Compound	Space group	System	Functional	Remark	Result
clean Cu(111) surface	-	reaction Mo(cht)(CO)3 → Mo(cht)(CO)2* + CO* (Mo(cht)(CO)3 = tricarbonyl(cycloheptatriene)molybdenum), in-plane cell area 0.88 nm²	r2SCAN+rVV10	not checked against measurements	reaction energy (from the separated reactants to the adsorbed products, with the surface annealed) -2.00 eV
HBr adsorbed on hydroxylated monoclinic HfO2(-111), with 2.3 terminal OH, 2.3 bridging OH and 2.3 H2O per nm²	-	coverage 0.76 per nm², intact	r2SCAN+rVV10	at best metastable, as a reacted form is lower in r2SCAN+rVV10	net Bader charge on the adsorbate 0.04 e; vacuum level shift on adsorption -0.23 eV
Ru(CO)3* → Ru(CO)2* + CO* on Al-terminated RuAl(100)	-	-	r2SCAN+rVV10//rev-vdW-DF2	the same calculation in rev-vdW-DF2 missed its lab check	activation barrier from the adsorbed reactant 1.76 eV
gas-phase dissociation Ru(Me-amd)2(CO)2⁺ → Ru(Me-amd)2(CO)⁺ + CO	-	Me-amd: N,N'-dimethylacetamidinato	ωB97M-V//ωB97X-D3(BJ)	not checked against measurements	dissociation energy at 0 K 1.35 eV
reactant complex of the gas-phase oxidative addition CuCp + Si2H6 → Cu(SiH3)2Cp	-	2S+1 = 1	ωB97X-D3(BJ)	-	entropy at 298 K and 1 bar relative to the separated reactants -139.0 J/(mol K); Cu-H distance (additional bond between the two reactants) 1.56 Å; Cu-H Mayer bond order (additional bond between the two reactants) 0.43; total Hirshfeld charge on the first reactant's atoms 0.04 e
diamond cubic Si	Fd-3m	Zn on Si's site next to interstitial Li, net spin 1 μB at charge 0 and 0 μB at charge -1	hybrid DFT (HSE06)	such energies were too low in their lab check	vertical emission energy if radiative (electron capture at charge 0) 0.76 eV; vertical photoionization energy (hole release from charge 0) 0.38 eV
[MoO2(H2PO4)(OH)(H2O)2](aq) + H3PO4(aq) = [MoO2(H2PO4)2(H2O)2](aq) + H2O	-	ligand, in any protonation state: phosphate	ωB97M-V/SMD//B3LYP-D4 with no outer waters	not checked against measurements, and ωB97M-V/SMD's mean absolute error on binding constants is 8.1 log units	log10 of the equilibrium constant at 25 °C 1.6; standard Gibbs energy of reaction at 25 °C -9.4 kJ/mol
gaseous TiCp(OH)3⁻	-	doublet, anion of: (cyclopentadienyl)trihydroxotitanium	ωB97X-D3(BJ)	-	Hirshfeld charge on the Ti atom 0.35 e; Hirshfeld charge on the cyclopentadienyl ligand -0.34 e; least positive Hirshfeld charge on one hydroxo ligand -0.36 e; most positive Hirshfeld charge on one hydroxo ligand -0.30 e; Hirshfeld spin population on the Ti atom 0.88; Hirshfeld spin population on the cyclopentadienyl ligand 0.05
Hf0.5Zr0.5O2 with the monoclinic P21/c structure, Ba acceptors on 3.12% of the cation sublattice, O-site vacancies (1.56%) providing charge compensation	-	on a (111) polar-phase template at -1% epitaxial strain, in its own energetically favored orientation, one Zr16Hf15BaO63 quasirandom configuration	DFT-PBEsol	not checked against measurements; the monoclinic phase is strongly distorted	mean static permittivity (at fixed strain) 26.7; static permittivity normal to the film (at fixed strain, with its long axis at about 55° to the film's normal, its twofold axis at about 55° to the film's normal and the normal within its acute angle) 27.2; mean optical permittivity 5.10; lowest principal static permittivity (at fixed strain) 19.6; middle principal static permittivity (at fixed strain) 26.5; highest principal static permittivity (at fixed strain) 34.1
the gas-phase ion-pair formation e⁻ + SnCl2Br2 → SnCl2Br⁺ + Br⁻ + e⁻	-	-	r2SCAN-D4//ωB97X-D3(BJ)	not checked against measurements	thermochemical threshold energy at 0 K 8.23 eV
CH3N(CH)NH2* → CH3NCH* + NH2* on Co(0001)	-	-	RPBE//rev-vdW-DF2	not checked against measurements	reaction energy (each species adsorbed separately) -1.59 eV
AlN(10-10) with coadsorbed OH and H, one on each first-layer Al and N atom, respectively	-	O atom (in ClMoO2; bonded to Mo; one of 2 alike) of the adsorbed product of the step O-H* + MoO2Cl2 → O-MoO2Cl* + HCl, surface coverage 1.08 nm⁻²	r2SCAN on r2SCAN+rVV10 geometries	the surface is metastable, as it has a lower form; the product may have lower forms	Bader charge of O (ground state) -0.79 e; Bader charge of O (with the core hole, counting its charge) -0.51 e; adsorbate's gain of Bader electrons with the core hole (which overstates the charge transfer) 0.28; range of the initial-state O 1s shifts over the like atoms (highest less lowest) 0.06 eV
P substitution for Al at the (101)[010] symmetric tilt GB in CuAl2 (θ phase)	-	1 solute atom per 0.92 nm²	DFT (r2SCAN)	not checked against measurements; a lower structure of the clean boundary exists	segregation energy from a substitutional site in bulk CuAl2 (negative if bound) (most stable site) -0.25 eV
Al(C2H5)3* → Al(C2H5)2* + C2H5* on Al-terminated Al3Ta(110)	-	-	RPBE//rev-vdW-DF2	it probably has a faster way to split; an earlier saddle may be higher; the top lies below the separated reactants or products	activation barrier from the adsorbed reactant -0.05 eV; energy of the transition state relative to the gas-phase reactant -0.10 eV
amorphous In-Ga-Zn oxide (In:Ga:Zn = 2:2:1)	-	Zn atom (neighbours O at 1.95, 1.95, 1.97 and 2.06 Å; H at 2.03 Å; nearest metal Zn at 2.92 Å; 2.03 Å from the defect) at interstitial H (charge 0; as H on metal; nearest metals Zn at 2.0 Å, Zn at 2.1 Å, Ga at 2.8 Å, Zn at 2.9 Å and Ga at 3.0 Å)	LAK on r2SCAN geometries	a learned potential made the glass; the isotropic part lacks core polarization; this form is never the stable one in HSE06	isotropic ⁶⁷Zn hyperfine coupling -35.2 MHz; principal ⁶⁷Zn hyperfine value (smallest in size) -28.3 MHz; principal ⁶⁷Zn hyperfine value (middle in size) -36.7 MHz; principal ⁶⁷Zn hyperfine value (largest in size) -40.7 MHz
the gas-phase dissociative ionization e⁻ + RuOI → RuO⁺ + I + 2 e⁻	-	-	B2GP-PLYP-D3(BJ)//ωB97X-D3(BJ)	not checked against measurements; includes a large, rough spin-orbit shift; a ground state's spin is unsure	thermochemical threshold energy at 0 K 11.02 eV
dried amorphous SiO2, with strained, exposed Si and 1.4 free OH per nm²	-	O atom (bonded to C and Si, and to Si of the surface; O-C 1.43 Å, O-Si 1.85 Å, O-surface Si 1.87 Å) of intact adsorbed Si(nPr)(OMe)3, coverage 0.69 per nm²	PBEsol ΔSCF on r2SCAN+rVV10 geometries	not checked against measurements; one small patch, and a learned potential made the glass; the surface is metastable, as it has a lower form	core-level O 1s binding-energy shift (relative to O bonded to C and Si in gaseous Si(nPr)(OMe)3) 1.20 eV
the reaction CH2NH2* → CH2NH* + H* on Rh(111)	-	-	harmonic transition-state theory on r2SCAN+rVV10//rev-vdW-DF2	the same calculation in rev-vdW-DF2 missed its lab check on barriers; the slab's lower magnetic state isn't used	log10 of the forward rate constant in s⁻¹ (200 °C) 0.9; log10 of the forward rate constant in s⁻¹ (300 °C) 3.0; log10 of the forward rate constant in s⁻¹ (400 °C) 4.5; log10 of the backward rate constant in s⁻¹ (300 °C, per site at unit coverages) 1.8
an isolated pair of neutral Ge and Sb atoms	-	lowest electronic state found, spin-unrestricted	scalar-relativistic LDA	unlike r2SCAN's	net number of unpaired spins (0.5 Å apart) 1
SiClF3* on Si-terminated TiSi2(021) (C49 phase, cell with a < c < b)	-	-	rev-vdW-DF2	-	zero-point energy change on adsorption 0.02 eV; net Bader charge on the adsorbate -0.05 e; work function change on adsorption (one adsorbate per 1.36 nm²) 0.02 eV; highest harmonic wavenumber of the adsorbate 962 cm-1
single gas-phase pair of neutral As and Pt atoms	-	lowest state found, impact parameter b = 0, vs. Ecm	scalar-relativistic MP2	not checked against measurements; lacks spin-orbit coupling, which matters here	distance of closest approach (at 1 eV) 1.722 Å; distance of closest approach (at 3 eV) 1.671 Å; distance of closest approach (at 10 eV) 1.554 Å; distance of closest approach (at 30 eV) 1.382 Å; distance of closest approach (at 100 eV) 1.149 Å
reaction Ru(chd)(CO)3* + O* → Ru(chd)(CO)2* + CO2* on Ru(0001) precovered with 5.0 O per nm²	-	1.59 nm² cell, chd: 1,3-cyclohexadiene	harmonic transition-state theory on RPBE//rev-vdW-DF2	the barrier may be too low, as DFT didn't follow the whole path; DFT didn't follow the whole path; may be too fast, as any rise to the separated fragments isn't counted	log10 of the forward rate constant in s⁻¹ (200 °C, per site at unit coverages) -3.7; log10 of the forward rate constant in s⁻¹ (300 °C, per site at unit coverages) -0.8; log10 of the forward rate constant in s⁻¹ (400 °C, per site at unit coverages) 1.3
aqueous conversion of [Ta(C3H7NO2)(OH)5] (octahedral, singlet, ligand bound by 1 carboxyl O, protonated at amine N) to [Ta(C3H6NO2)(OH)4] (octahedral, singlet, ligand bound by 1 amine N and 1 carboxyl O)	-	balanced by liquid water; ligand, in any protonation state: β-alaninate	r2SCAN-D4/SMD//B3LYP-D4 with no outer waters	not checked against measurements	standard Gibbs energy change at 25 °C -3.9 kJ/mol
carbon	Fd-3m	silicon interstitial, under the most favourable growth conditions for the dopant, Δμ_Si = -0.7 eV relative to the elemental phase	r2SCAN with HSE06 band edges	a lower state may be missing; not checked against measurements	formation energy with Fermi level at valence band top (charge +1) 15.46 eV; formation energy with Fermi level at valence band top (charge -1) 19.82 eV
gaseous P(iBu)3	-	-	PBE0-D3(BJ)	-	dipole moment 1.06 D; HOMO energy -6.16 eV; calculated HOMO-LUMO gap 5.97 eV; zero-point energy 966.8 kJ/mol; standard entropy at 298 K 556 J/(mol K); harmonic wavenumber of the strongest infrared band 3036 cm-1
magnesium- and germanium-codoped wurtzite AlN, with 4.17% and 4.17% of cation sites occupied, respectively	-	zero stress, one Al44Mg2Ge2N48 special quasirandom structure (SQS), single-domain	DFT (r2SCAN)	the same calculation in r2SCAN+rVV10 missed its lab check	piezoelectric constant d33 5.0 pm/V; piezoelectric constant d31 -2.0 pm/V; piezoelectric constant d15 -2.6 pm/V; piezoelectric constant d33,f of a clamped film (along c) 3.83 pm/V
OH-terminated amorphous Al2O3 (7.2 OH nm⁻²)	-	reaction C6H5S* + H2 → PhSH + H* at a full inhibitor layer of benzenethiol (bound by PhSH + OH* → C6H5S* + H2O; 2.7 per nm²), in-plane cell area 1.11 nm²	optB88-vdW//r2SCAN+rVV10	r2SCAN+rVV10 missed its lab check on layers' densities and losses; a higher saddle may lie on the way; one patch of a glass that a learned potential made; the reference surface relaxed to a lower form; the slab has a lower form	transition-state energy (relative to the separated reactants) 1.33 eV
monoclinic zirconium dioxide	-	nitrogen interstitial, charge +2, spin 1/2, about C1 symmetry, nucleus: O with 4 Zr at 2.10 to 2.27 Å, 2.46 Å from the atom with the most spin	hybrid DFT (HSE06)	-	principal ¹⁷O hyperfine value (smallest in size) -9.07 MHz; principal ¹⁷O hyperfine value (middle in size) -9.09 MHz; principal ¹⁷O hyperfine value (largest in size) -19.3 MHz; core-polarization part of the isotropic ¹⁷O hyperfine coupling 2.40 MHz
single gas-phase pair of neutral Cd and Ba atoms	-	lowest state found, impact parameter b = 0, vs. Ecm	scalar-relativistic MP2	not checked against measurements	distance of closest approach (at 1 eV) 2.837 Å; distance of closest approach (at 3 eV) 2.390 Å; distance of closest approach (at 10 eV) 1.933 Å; distance of closest approach (at 30 eV) 1.587 Å; distance of closest approach (at 100 eV) 1.258 Å; distance of closest approach (at 300 eV) 0.999 Å
Al(Me-amd)(CH3)2* on mixed Al/Sc-terminated Al3Sc(111)	-	Me-amd: N,N'-dimethylacetamidinate	detailed balance with unit sticking on r2SCAN+rVV10//rev-vdW-DF2	the same calculation in rev-vdW-DF2 missed its lab check on binding energies	log10 of the desorption rate constant in s⁻¹ (200 °C) 7.0; log10 of the desorption rate constant in s⁻¹ (300 °C) 9.4; log10 of the desorption rate constant in s⁻¹ (400 °C) 11.1
gaseous GeCl3(NEt2)	-	name: trichloro(diethylamino)germane	PBE0-D3(BJ)//ωB97X-D3(BJ)	not checked against measurements	vertical ionization energy 8.72 eV; adiabatic electron affinity 1.42 eV; anion vertical detachment energy 3.07 eV
gaseous Te(NMe2)2⁺	-	doublet, cation of: bis(dimethylamido)tellurium	ωB97X-D3(BJ)	-	zero-point energy 4.490 eV